HSE06 predicts that Lu on Hf's site next to a vacancy of O in monoclinic HfO2 (P21/c) (charge 0, spin 1/2, on the O site with 3 Hf at a mean 2.08 Å, about C1 symmetry, nucleus: Lu with 6 O at 2.13 to 2.27 Å, part of the defect, 4.05 Å from the atom with the most spin) (remark: the isotropic part lacks core polarization) has a principal ¹⁷⁵Lu hyperfine value (smallest in size) of 261 MHz, a principal ¹⁷⁵Lu hyperfine value (middle in size) of 266 MHz and a principal ¹⁷⁵Lu hyperfine value (largest in size) of 336 MHz.